Computed values

PBEsol run on SrSWO6 (P3) finished: density ρ = 5.169 g/cm³, mean NN distance = 1.750 Å, lattice constant a = 5.322 Å, c = 5.233 Å, mean distance d_avg of the 9 nearest atoms from the Sr site = 2.733 Å
r2SCAN run on SrNbSbO6 (Cm) finished: density ρ = 4.956 g/cm³, mean NN distance = 1.965 Å, lattice constant a = 10.07 Å, cell length b = 3.907 Å, c = 7.564 Å, conventional unit cell angle β = 116.3 °
r2SCAN run on magnesium dioxide (MgO2) (Pa-3), (001) in-plane biaxial strain of -1% finished: density ρ = 3.374 g/cm³, mean NN distance = 1.681 Å, distance from magnesium to the closest atom in its first coordination shell = 2.055 Å, maximum distance from Mg to its first-shell neighbors = 2.077 Å, relative change in the (001) interplanar spacing = 0.610 % [measured: unstrained MgO2 (Pa-3): density 3.3 g/cm³]
r2SCAN run on YSc2Rh3Ni6 (C2/m) finished: density ρ = 8.395 g/cm³, mean NN distance = 2.619 Å, lattice constant a = 9.419 Å, cell length b = 5.349 Å, c = 6.596 Å, conventional unit cell angle β = 91.36 °
HSE06 run on CaP4 (P21/c) finished: density ρ = 2.356 g/cm³, mean NN distance = 2.303 Å, lattice constant a = 5.738 Å, cell length b = 5.222 Å, c = 7.781 Å, conventional unit cell angle β = 97.59 °
r2SCAN run on MgHfIrZn (F-43m) finished: density ρ = 11.58 g/cm³, mean NN distance = 2.778 Å, lattice constant a = 6.415 Å, mean distance d_avg of the 8 nearest atoms from the Hf site = 2.778 Å
HSE06 run on CaMgSe2 (Cmcm) finished: density ρ = 3.612 g/cm³, mean NN distance = 2.651 Å, lattice constant a = 4.262 Å, cell length b = 16.59 Å, c = 5.781 Å, average distance d_avg from Se to the 5 nearest atoms = 2.826 Å
r2SCAN run on TiZrCrRu (P4mm) finished: density ρ = 7.562 g/cm³, mean NN distance = 2.717 Å, lattice constant a = 3.156 Å, c = 6.441 Å, mean distance d_avg of the 8 nearest atoms from the Ti site = 2.695 Å